N12 run on CaZrO3 (space group R-3c) finished: frequency of the lowest Γ-point optical mode (negative values denote imaginary frequencies) = -138.3 cm^-1